Simulation summary

crystal; case; functional; remark; intensity-weighted band center in the harmonic approximation [cm^-1]
Q³ α-cristobalite SiO2(101) surface (4.9 SiOH nm⁻²); "band of the bend of OH bonded to Si (mixed with the Si-O stretch of OH bonded to Si; motion of the slab's own bonds; 3 modes per cell) at the reacting site before the step O-H* + Hf(OiPr)4 → O-Hf(OiPr)3* + iPrOH, 1.6 nm² cell"; DFT-PBEsol; such values missed their lab check in r2SCAN+rVV10; 992